Calculated properties

TaN-terminated TaN(11−21) (ε-TaN structure) with an Os(0001) overlayer by r²SCAN+rVV10 → interfacial cleavage energy 3.52 J/m^2, work of adhesion Wad (at most 2γ_metal) 3.52 J/m^2, θc 91.9 degrees, interfacial spacing d 2.30 Å
P63mc BeO(10-10) on C2/c CaAl4O7(100) by r²SCAN+rVV10 → work of separation (WoS) 1.12 J/m^2, minimum atom–atom distance between film and substrate 1.60 Å, interface dipole potential step ΔV 1.61 eV
I4/mmm TiAl3(001) on Fm-3m MgO(100) by r²SCAN+rVV10 with HSE06 band edges (remark: this method failed a lab check: a barrier's change between two metals on one substrate) → n-SBH 2.82 eV, p-SBH 3.87 eV
cubic NaF(100)/hexagonal WSe2(0001) by r²SCAN+rVV10 → work of separation (WoS) 0.246 J/m^2, minimum atom–atom distance between film and substrate 3.21 Å, interface dipole potential step ΔV -0.0712 eV
WC-type VN (P-6m2, No. 187) by r2SCAN → shear modulus μ 279 GPa, Young's modulus 664 GPa; vs measured: VN (Fm-3m): shear modulus = 159 GPa (isotropic average); VN (cubic, Fm-3m): Young's modulus = 380 GPa (298 K)
hexagonal ZnO(10-10)/zircon-type GdVO4(110) heterointerface by r²SCAN+rVV10 with HSE06 band edges (remark: 4f levels left out) → valence band offset of ZnO with respect to GdVO4 0.852 eV, conduction band offset of ZnO with respect to GdVO4 -1.09 eV
Pm-3m AuZn(110) on P21/m HfSe3(001) by r²SCAN+rVV10 (remark: this method failed a lab check: work of separation) → work of separation (WoS) 0.715 J/m^2
K contact on Si(110) by r2SCAN → interface energy per unit area 0.731 J/m^2
α-Al(111)/cubic GaSb(111)B, coincidence cell 4 by r²SCAN+rVV10 → minimum atom–atom distance between film and substrate 2.47 Å, interface dipole potential step ΔV -0.495 eV
Cd contact on Si(100) by r2SCAN → interface energy per unit area 0.853 J/m^2
cubic MgAl2O4(110)/trigonal Si3N4(10-10) heterointerface by r²SCAN+rVV10 with HSE06 band edges → valence band offset of MgAl2O4 with respect to Si3N4 -1.70 eV, conduction band offset of MgAl2O4 with respect to Si3N4 -0.574 eV
ZnO/Mg0.25Cd0.25Zn0.5O on Cd0.25Zn0.75O(0001) by HSE06 + spin-orbit coupling → conduction band offset of Mg0.25Cd0.25Zn0.5O with respect to ZnO -0.161 eV, calculated band gap Eg of ZnO 2.47 eV, calculated band gap Eg of Mg0.25Cd0.25Zn0.5O 2.43 eV